DFT results

Compound & Space group & System & Functional & Seebeck coefficient S at 600 K and zero doping for a scattering rate proportional to the density of states [uV/K] \\
\hline
mercurous oxide & P21/m & temperature: 600 & scattering in proportion to the density of states in r²SCAN with spin-orbit coupling & -109 \\